Calculated properties

The 197Au Mössbauer spectrum of Sr3AuGa3Ge2 (space group P-62m, no. 189) was studied in DFT-r2SCAN, where its QS(Au) equals -0.59 mm/s, its electric field gradient V_zz at Au equals -5.53 ×10²¹ V/m² and its EFG asymmetry parameter η at the Au site equals 0.00.
Within r2SCAN+rVV10, Rb3Ce2PuS6 (space group C2/m) is found to have a mean Bader effective charge Q_B of Rb of 0.80 e, a mean Bader effective charge Q_B of Ce of 1.88 e, a mean Bader effective charge Q_B of Pu of 1.84 e and a mean Bader effective charge Q_B of S of -1.33 e.
Sn on Mg's site in inverse spinel Mg2SnO4 (space group Imma) (site 4c at 0.25 0.25 0.25, in the growth that favours it most) was studied in r2SCAN with HSE06 band edges (remark: further charges may be stable), where its defect formation energy with E_F halfway between the VBM and CBM equals -0.99 eV.
Y5Pd2Sn (space group I4/mcm) was studied in DFT-r2SCAN, where its number of interstitial electrons per formula unit equals 0.22.
Within DFT-r2SCAN, TiCo2Pt (space group P4/mmm) (remark: metallic, and in good metals electrons carry most of the heat) is found to have a K/G of 1.83, a longitudinal sound velocity of 5.44 km s⁻¹, a transverse sound velocity of 3.06 km s⁻¹, a mean sound speed of 3.41 km s⁻¹, a T_Debye of 432 K and a lower limit of lattice thermal conductivity of 1.2 W/(m K).
Pd5Pt2Au5 (space group C2/m, no. 12) was studied in DFT-r2SCAN, where its electric field gradient V_zz at Pt equals -6.21 ×10²¹ V/m² and its EFG asymmetry parameter η at the Pt site equals 0.18.
Within DFT-r2SCAN, LaIr4In2Ge4 (space group I-42m, no. 121) is found to have an electric field gradient V_zz at Ir of -12.6 ×10²¹ V/m² and an EFG asymmetry parameter η at the Ir site of 0.09.
Within r2SCAN+rVV10, MnIrTe4 (space group P2/m) is found to have a magnitude of C_Q(Ir) of 143 MHz and a position of the highest-frequency peak in the iridium NQR spectrum of 82.2 MHz.
MnIrAsO6 (space group P-31c, no. 163) was studied in r2SCAN+U, where its electric field gradient V_zz at Ir equals 1.00 ×10²¹ V/m² and its EFG asymmetry parameter η at the Ir site equals 0.00.
Within DFT-r2SCAN, the 193Ir Mössbauer spectrum of Ti2CrIr (space group P4/mmm, no. 123) is found to have a QS(Ir) of -2.44 mm/s, an electric field gradient V_zz at Ir of -15.8 ×10²¹ V/m² and an EFG asymmetry parameter η at the Ir site of 0.00.
Within r2SCAN+rVV10 with HSE06 band edges, Fm-3m GeTe(110) on Cmcm AgCuS(010) (remark: this method missed its lab check) is found to have a band offset VBM(GeTe) − VBM(AgCuS) of 0.68 eV and a band offset CBM(GeTe) − CBM(AgCuS) of -0.19 eV.
The 197Au Mössbauer spectrum of Pd2AuGa4 (space group C2/m, no. 12) was studied in DFT-r2SCAN, where its QS(Au) equals -3.49 mm/s, its electric field gradient V_zz at Au equals -31.4 ×10²¹ V/m² and its EFG asymmetry parameter η at the Au site equals 0.54.
Within r2SCAN+rVV10, IrS4 (space group P21/c, no. 14) is found to have a minimum unscreened ħω_p over polarizations of 1.35 eV.
Cu5Au2Ge (space group I4/mmm, no. 139) was studied in DFT-r2SCAN, where its electric field gradient V_zz at Au equals 3.78 ×10²¹ V/m², its EFG asymmetry parameter η at the Au site equals 0.00, its magnitude of C_Q(Au) equals 50.0 MHz and its position of the highest-frequency peak in the gold NQR spectrum equals 25.0 MHz.
BaBi(PO4)2 (space group P-3, no. 147) was studied in DFT-r2SCAN, where its calculated band gap E_g equals 0.34 eV.
Within r2SCAN with HSE06 band edges, a Ni substitutional on In in ordered In0.25Al0.75P (space group P-43m, no. 215) is found to have a zero-phonon line (ZPL) for electron capture at q = 0 of 1.31 eV, a reorganization energy for electron capture by the q = 0 defect of 0.22 eV, an average phonon energy for electron capture in charge state 0 of 38 meV, an E_em (radiative e⁻ capture, initial charge 0) of 1.09 eV and a 300 K emission peak width (FWHM) for capture of a CBM electron by the 0 charge state of 0.27 eV.
Within DFT-r2SCAN, Ba6IrAg2Au (space group P21/c, no. 14) is found to have an electric field gradient V_zz at Au of -4.33 ×10²¹ V/m², an EFG asymmetry parameter η at the Au site of 1, a magnitude of C_Q(Au) of 57.3 MHz and a position of the highest-frequency peak in the gold NQR spectrum of 33.1 MHz.
BaAgVS4 (space group P21/m, no. 11) was studied in HSE06 + spin-orbit coupling, where its undoped Seebeck coefficient along the best-conducting direction at 900 K equals 401 uV/K and its Seebeck coefficient S of the undoped material at 900 K along the axis of second-highest conductivity equals 456 uV/K.
NiHf2S4 (space group Cm, no. 8) was studied in HSE06 + spin-orbit coupling, where its n_i at 600 K equals 2.6e+16 cm^-3 and its n_i at 900 K equals 9e+17 cm^-3.
Bi4CoFe3O12 (space group P1, no. 1) was studied in r2SCAN+U, where its net magnetization equals 0.047 T.
A-site-ordered perovskite SrCu3Sn4O12 (at 300 K) was studied in DFT-r2SCAN, where its four-phonon percentage of the total scattering rate of heat-carrying phonons equals 4 and its 100 × κ_C/(κ_P + κ_C) equals 3.
LaAu2Sn2 (space group I4/mmm, no. 139) was studied in DFT-r2SCAN, where its magnitude of C_Q(Au) equals 235 MHz and its position of the highest-frequency peak in the gold NQR spectrum equals 117 MHz.
Within DFT-r2SCAN, TaNbMoFe (space group F-43m) is found to have a Curie–Weiss θ of -34 K.
MnFe3 (space group I4/mmm) was studied in r2SCAN + spin-orbit coupling, where its local orbital moment on Mn for spin quantisation along the c axis equals 0.005 Bohr magnetons and its orbital moment μ_L of Mn for spins parallel to the a axis equals 0.007 Bohr magnetons.
Within DFT-r2SCAN, SrAuIn2 (space group Cmcm, no. 63) is found to have an electric field gradient V_zz at Au of -6.65 ×10²¹ V/m² and an EFG asymmetry parameter η at the Au site of 0.11.
Within r2SCAN + spin-orbit coupling, MgCr2O4 (space group Fd-3m, no. 227) is found to have a magnetocrystalline anisotropy K of 0.081 MJ/m³ and a MAE of 0.018 meV per magnetic atom.
Ca2TaPt4Ge3 (space group P-4m2, no. 115) was studied in DFT-r2SCAN, where its magnitude of C_Q(Ta) equals 78.4 MHz and its position of the highest-frequency peak in the tantalum NQR spectrum equals 16.8 MHz.
Sr3SbO6 (space group R-3, no. 148) was studied in DFT-r2SCAN, where its Curie temperature T_C equals 76 K, its spin-wave exchange stiffness D equals 449 meV Å² and its exchange stiffness coefficient equals 1.2 pJ/m.
Within r2SCAN+rVV10, BaAu2GeS4 (space group I222, no. 23) is found to have a √⟨u_a²⟩ of Ge at 298 K of 0.097 angstrom, a root-mean-square displacement of germanium atoms along b at 298 K of 0.113 angstrom, a √⟨u_c²⟩ of Ge at 298 K of 0.132 angstrom, a √⟨u_a²⟩ of S at 298 K of 0.125 angstrom, a root-mean-square displacement of sulfur atoms along b at 298 K of 0.126 angstrom and a √⟨u_c²⟩ of S at 298 K of 0.142 angstrom.
Na2PaGeSe4 (space group P2/m, no. 10) was studied in r2SCAN+rVV10, where its net spin moment equals 0.00 μ_B/atom.
Within DFT-r2SCAN, the 193Ir Mössbauer spectrum of Ba2NiIrGa6 (space group R-3m) is found to have a QS(Ir) of 0.32 mm/s, an electric field gradient V_zz at Ir of 2.08 ×10²¹ V/m² and an EFG asymmetry parameter η at the Ir site of 0.00.
Within DFT-r2SCAN, Ba4AuSn (space group C2/c) is found to have a spin polarisation at the Fermi level of 14 %.